Calculated properties

Crystal & System & Theory & Remark & Result \\
\hline
bare Ru(0001) & reaction MoO2Cl2 → MoOCl2* + O* at a full inhibitor layer of 3-hexyne (bound by hexyne → C6H9* + ½ H2; 3.2 per nm²), 1.57 nm² cell, gas at 10 Pa & transition-state theory on optB88-vdW//r2SCAN+rVV10 & not checked against measurements; from a constrained structure, not a true saddle; the inhibitors move aside, over an unknown barrier; the top may be a constrained point on the way into the layer; with estimated vibrations & activation energy for reaction out of the adsorbed state from the Arrhenius equation at 400 °C 1.12 eV; log k (base 10, k in s⁻¹) for the surface reaction from the adsorbed state at 400 °C 4.2; log10 of the reverse rate constant in s⁻¹ at 400 °C 6.4; log10(r_fwd / s⁻¹) per site at 400 °C, reverse reaction neglected -3.7 \\
clean tungsten (110) surface & reaction AlMe3 → C3H8Al* + H* (by C-H scission; AlMe3 = trimethylaluminium) at a full inhibitor layer of butanethiol (bound by BuSH → C4H9* + S* + ½ H2; 2.7 per nm²), 1.48 nm² slab cell, gas phase at 10 Pa & transition-state theory on optB88-vdW//r2SCAN+rVV10 & not checked against measurements; the inhibitors move aside, over an unknown barrier; with estimated vibrations & activation energy for reaction out of the adsorbed state from the Arrhenius equation at 250 °C 1.37 eV; log k (base 10, k in s⁻¹) for the surface reaction from the adsorbed state at 250 °C -0.1; lg of the reactive collision probability at the surface at 250 °C -9.4 \\
amorphous SiO2 surface with an OH density of 4.1 nm⁻² & reaction [C4H10O2Si]H* + MoCl5 → [C4H10O2Si]MoCl4* + HCl at a full inhibitor layer of butyltrihydroxysilane (bound by Si(nBu)(OH)3 + H* → SiC4H11O2* + H2O; 2.8 per nm²), 1.45 nm² slab cell, gas phase at 10 Pa & transition-state theory on HSE06-D3(BJ)//r2SCAN+rVV10 & not checked against measurements; an unconfirmed saddle; one patch of a glass that a learned potential made; the slab has a lower form; with estimated vibrations & activation energy for reaction out of the adsorbed state from the Arrhenius equation at 400 °C 1.07 eV; log k (base 10, k in s⁻¹) for the surface reaction from the adsorbed state at 400 °C 5.2; log10 of the reverse rate constant in s⁻¹ at 400 °C 7.3; lg of the reactive collision probability at the surface at 400 °C -3.8 \\
amorphous TiO2 surface with an OH density of 4.1 nm⁻² & reaction O-H* + Ru(EtCp)2 → O-Ru(EtCp)* + EtCpH (Ru(EtCp)2 = bis(ethylcyclopentadienyl)ruthenium) at a full inhibitor layer of 3-hexyne (bound by hexyne + H* → C6H11*; 2.7 per nm²), less one molecule per cell,, 1.46 nm² slab cell, gas phase at 10 Pa & transition-state theory on r2SCAN+rVV10 & not checked against measurements; an unconfirmed saddle; one patch of a glass that a learned potential made; with estimated vibrations & activation energy for reaction out of the adsorbed state from the Arrhenius equation at 250 °C 2.19 eV; log10 of the pre-exponential factor for the reaction from the adsorbed state in s⁻¹ at 250 °C 12.7; log k (base 10, k in s⁻¹) for the surface reaction from the adsorbed state at 250 °C -8.4; log10 of the reverse rate constant in s⁻¹ at 250 °C 1.8; lg of the reactive collision probability at the surface at 250 °C -17.3 \\
amorphous Al2O3 surface with an OH density of 7.2 nm⁻² & reaction [CH3S]* + MoCl5 → Cl* + [CH3S]MoCl4 at a full inhibitor layer of methanethiol (bound by MeSH + OH* → CH3S* + H2O; 4.5 per nm²), 1.11 nm² slab cell, gas phase at 10 Pa & transition-state theory on r2SCAN+rVV10 & not checked against measurements; from a constrained structure, not a true saddle; one patch of a glass that a learned potential made; the products lie above the transition state; the slab has a lower form; with estimated vibrations & activation energy for reaction out of the adsorbed state from the Arrhenius equation at 400 °C 0.32 eV; log10 of the pre-exponential factor for the reaction from the adsorbed state in s⁻¹ at 400 °C 13.2; log k (base 10, k in s⁻¹) for the surface reaction from the adsorbed state at 400 °C 10.8; lg of the reactive collision probability at the surface at 400 °C 0.0 \\
hydroxylated monoclinic ZrO2(-111), with 4.5 bridging OH per nm² & reaction O-H* + MoOCl4 → O-MoOCl3* + HCl, 1.33 nm² cell, gas at 10 Pa & transition-state theory on rev-vdW-DF2//r2SCAN+rVV10 & this method missed its lab check on sticking probabilities; a lower path may exist; includes a rearrangement of the surface & activation energy for reaction out of the adsorbed state from the Arrhenius equation at 250 °C 0.35 eV; log k (base 10, k in s⁻¹) for the surface reaction from the adsorbed state at 250 °C 9.5 \\
amorphous Si3N4 with 4.3 NH2 and 4.3 NH per nm² & reaction NMe3 → C3H9N* (in which the surface's N-Si bond parts; NMe3 = trimethylamine), 1.16 nm² cell, gas at 10 Pa & transition-state theory on ωB97M-V//r2SCAN+rVV10 & r2SCAN+rVV10 missed its lab check on sticking probabilities; its edge-sharing tetrahedra may be unusually reactive; one patch of a glass that a learned potential made; the slab has a lower form & activation energy for reaction out of the adsorbed state from the Arrhenius equation at 250 °C 1.28 eV; log k (base 10, k in s⁻¹) for the surface reaction from the adsorbed state at 250 °C -1.1; log10(r_fwd / s⁻¹) per site at 250 °C, reverse reaction neglected -7.8 \\
clean copper (111) surface & reaction Hf(NO3)4 → HfN4O12* (with its ring open) at a full inhibitor layer of butanethiol (bound by BuSH → C4H9S* + ½ H2; 6.1 per nm²), 1.48 nm² slab cell, gas phase at 10 Pa & transition-state theory on rev-vdW-DF2//r2SCAN+rVV10 & not checked against measurements; a higher saddle may lie on the way; a surface atom is drawn up, over an unknown barrier; an unconfirmed saddle; with estimated vibrations & activation energy for reaction out of the adsorbed state from the Arrhenius equation at 250 °C 2.71 eV; log k (base 10, k in s⁻¹) for the surface reaction from the adsorbed state at 250 °C -13.1; lg of the reactive collision probability at the surface at 250 °C -25.4 \\
amorphous HfO2 surface with an OH density of 6.7 nm⁻² & reaction [C2H3O2]* + HfCl4 → Cl* + [C2H3O2]HfCl3* at a full inhibitor layer of acetic acid (bound by AcOH + OH* → C2H3O2* + H2O; 6.7 per nm²), less one molecule per cell,, 1.19 nm² slab cell, gas phase at 10 Pa & transition-state theory on r2SCAN+rVV10 & not checked against measurements; an unconfirmed saddle; one patch of a glass that a learned potential made; with estimated vibrations & activation energy for reaction out of the adsorbed state from the Arrhenius equation at 250 °C 1.44 eV; log10 of the pre-exponential factor for the reaction from the adsorbed state in s⁻¹ at 250 °C 13.1; log k (base 10, k in s⁻¹) for the surface reaction from the adsorbed state at 250 °C -0.8; log10(r_fwd / s⁻¹) per site at 250 °C, reverse reaction neglected -0.8 \\
bare Mo(110) & reaction [C4H7O]* + Mo(cht)(CO)3 → [C4H7O]Mo(cht)(CO)2* + CO (Mo(cht)(CO)3 = tricarbonyl(cycloheptatriene)molybdenum) at a full inhibitor layer of butanal (bound by butanal → C4H7O* + ½ H2; 5.9 per nm²), 1.54 nm² cell, gas at 10 Pa & transition-state theory on rev-vdW-DF2//r2SCAN+rVV10 & not checked against measurements; from a constrained structure, not a true saddle; with estimated vibrations & activation energy for reaction out of the adsorbed state from the Arrhenius equation at 250 °C 3.96 eV; log k (base 10, k in s⁻¹) for the surface reaction from the adsorbed state at 250 °C -28.5; lg of the reactive collision probability at the surface at 250 °C -43.0 \\
bare Ge(100), with buckled dimers (p(2×2)) & reaction SiCl4 → SiCl3* + Cl*, 1.28 nm² cell, gas at 10 Pa & transition-state theory on r2SCAN+rVV10 & this method missed its lab check on sticking probabilities; a lower path may exist; with estimated vibrations & activation energy for reaction out of the adsorbed state from the Arrhenius equation at 250 °C 0.48 eV; log10 of the pre-exponential factor for the reaction from the adsorbed state in s⁻¹ at 250 °C 13.0; log k (base 10, k in s⁻¹) for the surface reaction from the adsorbed state at 250 °C 8.4; log10 of the reverse rate constant in s⁻¹ at 250 °C -3.7; log10(r_fwd / s⁻¹) per site at 250 °C, reverse reaction neglected 0.2 \\
bare TiN(100) slab & reaction [C5H7O2]* + Ru(PhEt)(Et-chd) → [C5H7O2]Ru(PhEt)* + Et-chd (Ru(PhEt)(Et-chd) = (1-ethyl-1,4-cyclohexadiene)(ethylbenzene)ruthenium) at a full inhibitor layer of acetylacetone (enol) (bound by Hacac → C5H7O2* + ½ H2; 3.4 per nm²), less one molecule per cell,, 1.78 nm² slab cell, gas phase at 10 Pa & transition-state theory on r2SCAN+rVV10 & not checked against measurements; a higher saddle may lie on the way; from a constrained structure, not a true saddle; its electronic state is in doubt; with estimated vibrations & activation energy for reaction out of the adsorbed state from the Arrhenius equation at 250 °C 2.26 eV; log10 of the pre-exponential factor for the reaction from the adsorbed state in s⁻¹ at 250 °C 13.9; log k (base 10, k in s⁻¹) for the surface reaction from the adsorbed state at 250 °C -7.9 \\